First-principles data

r2SCAN run on AuCuGa2Se4 in I-42m finished: computed band gap = 0.00 eV